[PET-OMat-S (machine-learned potential)] Fe3MnN4 in P-43m: bulk modulus B0 = 249 GPa
[PET-OMAD-S+D3(BJ) (machine-learned potential)] C3H9IPb in P21/m: bulk modulus B0 = 8 GPa